Calculated properties

Pd₁₃S₂ (No. 2)
functional: r2SCAN+rVV10
V/N: 15.1 Å^3/atom

Cu₃S₂Se₂V (No. 35)
functional: QSGW with the vertex
fundamental gap from vertex-corrected quasiparticle self-consistent GW: 1.49 eV
lowest direct QP bandgap (QSGW incl. vertex correction): 1.99 eV

Au₈GaK₄ (No. 12)
functional: r²SCAN
V/N: 25.1 Å^3/atom

Pu5Ir3 (I4/mcm)
functional: r²SCAN
volumetric mass density: 16.64 g/cc
decomposition energy (negative if stable): -40 meV/atom
cohesive energy Ec: 5.34 eV per atom
DOS(EF): 1.40 per eV per atom
observed: density 16.64 g/cm³ (W5Si3 type, approximately stoichiometric)

Bi₂S₅Sr₂ (No. 164)
functional: r²SCAN
ε_elec from r2SCAN: 7.15

Bi₂Te₄Tl(0001) surface (No. 166)
functional: r2SCAN+rVV10
surface energy γ: 0.18 J/m^2

CuFe₃Pt₄ (No. 123)
functional: r²SCAN
shear modulus G: 82 GPa
Young's modulus: 218 GPa

BBeTa(101̄1) surface (No. 187)
functional: r²SCAN
surface energy γ: 3.49 J/m^2

CoLu₂Ru₃ (No. 166)
functional: r²SCAN
E_f: -0.34 eV per atom

Cu₁₆FeMo₇O₃₂ (No. 1)
functional: r²SCAN
magnetic moment: 0.04 Bohr magnetons per atom

MnTi2O4 (I41/a)
functional: r2SCAN+U+rVV10
shear modulus G: 48 GPa
Young's modulus: 131 GPa

Co₄SmSn₆(001) surface (No. 121)
functional: r2SCAN+rVV10
work function φ: 4.55 eV

Zr2Co2Zn (Immm)
functional: r²SCAN
volumetric mass density: 7.67 g/cc
decomposition energy (negative if stable): 40 meV/atom
cohesive energy Ec: 4.74 eV per atom
DOS(EF): 0.58 per eV per atom

Rh₂Sc₃Y₂(100) surface (No. 15), sites: 1
functional: RPA, on RPBE's structures
E_ads(O) from the RPA: -3.81 eV
RPA adsorption energy of OH: -2.73 eV
atomic oxygen adsorption energy minus OH adsorption energy within the random-phase approximation (RPA): -1.08 eV

ordered Hg₀.₄Cd₀.₄Zn₀.₂Te (No. 5)
functional: r²SCAN
V/N: 33.9 Å^3/atom

BLiPt₃ (No. 189)
functional: r²SCAN
K0: 195 GPa